Computed values

crystal  space group  functional  remark  surface energy [J/m2]
(211) Al2Ir4Nb3Sb3 surface  P-43m, cubic  r2SCAN+rVV10  may be polar  2.2